Computed values

At the r²SCAN+rVV10, from the optical spectrum level, orthorhombic KCu2S2 (No. 62) shows an intraband plasma frequency of 2.40 eV.